Computed values

| Formula | Space group | Case | Method | Remark | Formation energy (E_F = E_g/2) [eV] |
|---|---|---|---|---|---|
| lonsdaleite Ge | - | H_i center, under the most favorable growth conditions for the defect | r2SCAN with HSE06 band edges | further charges may be stable | 2.14 |
| Cu2MgSiSe2S2 | Fmm2 | V on Mg's site, in the growth that favours it most | r2SCAN with HSE06 band edges | further charges may be stable | 1.10 |
| perovskite LaLuO3 | - | Cl_O center, 4c site (0.45, 0.25, 0.62), most favorable growth conditions for this defect | r2SCAN with HSE06 band edges | - | 1.12 |
| orthorhombic Ag2SnTeS2 | #44 | Al_Sn center, under the most favorable growth conditions for the defect | r2SCAN+rVV10 with HSE06 band edges | - | 0.72 |
| orthorhombic YScO3 | #62 | V_Y center, under the most favorable growth conditions for the defect | r2SCAN with HSE06 band edges | - | -0.57 |
| monoclinic Cu2TiSe3 | #12 | N_Se center, Wyckoff 4i, x = 0.09, y = 0, z = 0.84, growth conditions giving the defect its lowest formation energy | r2SCAN with HSE06 band edges | - | 1.69 |
| orthorhombic perovskite CaZrS3 | - | Cl_S center, 4c site (0.46, 0.25, 0.63), most favorable growth conditions for this defect | r2SCAN with HSE06 band edges | - | -0.29 |
| tetragonal Zn3BeS4 | #121 | Al_Be center, under the most favorable growth conditions for the defect | r2SCAN with HSE06 band edges | further charges may be stable | -0.10 |
| Ga8SbAs7 | F-43m | As vacancy, site 24g at 0.0 0.25 0.25, in the growth that favours it most | r2SCAN with HSE06 band edges | further charges may be stable | 2.24 |
| orthorhombic HfSnS3 | #62 | V_Hf center, under the most favorable growth conditions for the defect | r2SCAN+rVV10 with HSE06 band edges | further charges may be stable | 2.43 |
| monoclinic BaHI3O9 | #14 | F_O center, Wyckoff 4e, x = 0.34, y = 0.7, z = 0.74, equilibrated with the competing phases the compound would decompose into | r2SCAN with HSE06 band edges | - | 1.01 |
| Ge(SeO3)2 | P21/c | S on O's site, site 4e at 0.29 0.71 0.59, in the growth that favours it most | r2SCAN with HSE06 band edges | further charges may be stable | 2.93 |